Calculated properties

r2SCAN+rVV10 predicts that monoclinic Bi2OS2 (C2/m, monoclinic) has a total magnetic moment per atom of 0.00 μB/atom. r2SCAN gives orthorhombic SrSeO4 (Pbcn, orthorhombic) a total magnetic moment per atom of 0.00 μB/atom. r2SCAN gives monoclinic TiW2O8 (C2/c, monoclinic) a total magnetic moment per atom of 0.00 μB/atom. r2SCAN predicts that orthorhombic LaMg5Ga2 (Immm, orthorhombic) has a total magnetic moment per atom of 0.00 μB/atom. r2SCAN+U+rVV10 gives monoclinic Mn3(SeO3)4 (P2_1/c, monoclinic) (remark: the magnetic order is undecided) a total magnetic moment per atom of 0.00 μB/atom. r2SCAN gives orthorhombic K2PtAs (Cmcm, orthorhombic) a total magnetic moment per atom of 0.12 μB/atom. r2SCAN gives LuTiB4 (P6/mmm) a total magnetic moment per atom of 0.00 μB/atom. r2SCAN+D4 gives monoclinic YSb3Te6 (P2_1/m, monoclinic) a total magnetic moment per atom of 0.00 μB/atom. r2SCAN predicts that monoclinic BaReN3 (C2/c, monoclinic) has a total magnetic moment per atom of 0.00 μB/atom. r2SCAN+rVV10 gives trigonal YCuTe2 (P3m1, trigonal) a total magnetic moment per atom of 0.00 μB/atom. r2SCAN predicts that L12 PtCu3 has a total magnetic moment per atom of 0.00 μB/atom. r2SCAN predicts that hexagonal BaGeSi3O9 (P-6c2, hexagonal) has a total magnetic moment per atom of 0.00 μB/atom.